Computed values

When La<sub>3</sub>Pt<sub>4</sub>Zn<sub>4</sub> (Immm, No. 71) is calculated with r²SCAN, the position of the reflectivity dip is 460 nm and the reflectance at the dip is 43 %.
We ran r2SCAN+rVV10 on Cs3Ag2CaCl9 (P-3m1) and found that its position of the reflectivity dip is 500 nm and its reflectance at the dip is 0.0 %.